Simulation summary

Formula, Symmetry, Case, Theory, Remark, Result
CuSrSF, P4/nmm, -1.2% axial strain in the [001] direction, hybrid DFT (HSE06), -, onset of strong absorption (10 per μm) 3.869 eV; reflectance at 589 nm 14.34 %; refractive index at 589 nm 2.219; extinction coefficient at 589 nm 0.000; refractive index at 193 nm 2.287; extinction coefficient at 193 nm 1.106
Hf6PtSn, P3, -, DFT-PBEsol, -, density of states within about 0.4 eV of the Fermi level 0.825 states/eV per atom; energy relative to the P-3 order -0.259 meV/atom
La2Si2O7, C2/m, -, MACE-MPA-0 (machine-learned potential), -, shear modulus (Hill average) 28.58 GPa; Young's modulus (Hill average) 79.02 GPa; Poisson's ratio (Hill average) 0.383; longitudinal speed of sound in a polycrystal 5.782 km/s; transverse speed of sound in a polycrystal 2.520 km/s; elastic Debye temperature 343.9 K
Al2GaIn5N4P4, Pm, -, DFT (r2SCAN), -, formation energy -0.34 eV/atom
GeSi5, C222, "+3% equibiaxial strain in (001), other strain components zero", GFN1-xTB (tight binding), doubtful, electron effective mass 0.35 m_e
CoTi2, I4/mmm, -, DFT (r2SCAN), -, density of states within about 0.2 eV of the Fermi level 0.771 states/eV per atom; mean Fermi velocity 3.362 10⁵ m/s; spin polarisation near the Fermi level 2.86 %; largest spin moment on one atom 1.240 μB
In5FeYb, P4/mmm, -, DFT-PBEsol, not the ground state, density 8.754 g/cm³; mean distance to the nearest neighbour 2.838 Å; lattice constant a 4.537 Å; lattice constant c 7.399 Å; mean distance from the Fe site to its 8 nearest neighbours 2.697 Å
Hg4S3Se, P-4m2, -, MACE-MPA-0 (machine-learned potential), -, lowest optical phonon at the zone centre (negative if imaginary) 16.31 cm⁻¹
CO2, P42/mnm, at a pressure of 2 GPa, HSE06+D3, -, calculated band gap 8.42 eV
RuSe4, C2/m, under biaxial strain of +1.5% in the (001) plane, r2SCAN+rVV10, -, lattice constant a 11.94 Å; lattice constant b 3.848 Å; lattice constant c 4.841 Å; density 6.397 g/cm³; mean distance to the nearest neighbour 2.435 Å; shortest distance from Se to its first shell of neighbours 2.422 Å
Fe3Ru4Si, I4/mmm, -, PET-OMat-S (machine-learned potential), -, elastic Debye temperature 468.4 K
ZnHg2SnTe4, P-4m2, -, DFT (LDA), doubtful: it includes the strain energy of another functional's geometry, formation energy -0.09 eV/atom
IrBaK2O5, Immm, -, DFT-PBEsol, -, volume 15.6 Å³/atom
C20H28Cl2O4, P21/c, -, r2SCAN+D3(BJ), without LO-TO splitting, highest zone-center phonon 3214 cm-1
C3H3BrN2O3, P21/m, -, r2SCAN+D3(BJ), -, volume 11.7 Å³/atom
Sc5Ag4Sn, P4/mmm, -, DFT (LDA), -, density of states within about 0.2 eV of the Fermi level 0.953 states/eV per atom
PdCoFe2, I4/mmm, -, DFT-PBEsol, -, orbital moment of the most magnetic element 0.059 μB
Zn4FeLu, F-43m, -, DFT (r2SCAN), -, magnetic moment 0.19 μB/atom
Ti3SbTe6, R-3, -, vdW-DF-cx, -, calculated band gap 0.00 eV
C2H4N2Te2, P21/c, -, DD-RSH-CAM+SOC, -, calculated band gap 2.29 eV
NiMn3, I4/mmm, -, MEAM (force field), -, volume 12.1 Å³/atom
Ga2AlN3, Cmc21, -, DFT-PBEsol, -, volume 11.1 Å³/atom
CrCu2GeSe4, Pmn21, -, DFT (r2SCAN), -, density 5.312 g/cm³; mean distance to the nearest neighbour 2.409 Å; lattice constant a 8.081 Å; lattice constant b 6.634 Å; lattice constant c 6.619 Å; mean distance from the Cr site to its 4 nearest neighbours 2.527 Å
Pt6ZnMg, Fm-3m, under biaxial strain of -0.8% in the (111) plane, DFT-PBEsol, -, volume 14.6 Å³/atom